Computed values

When manganese boride (MnB4) (#14) is calculated with r2SCAN0, the formation energy per atom is 0.10 eV/atom. When delafossite CuGaO2 (R-3m) is calculated with SCAN, the formation energy per atom is -1.49 eV/atom. When nickel silicide (Ni31Si12) (#150) is calculated with BEEF-vdW, the formation energy per atom is -0.46 eV/atom. When it is measured, the formation enthalpy is -1850 kJ/mol. We ran rev-vdW-DF2 on intermetallic Sc5Sn3 (#193) and found that its formation energy per atom is -0.72 eV/atom.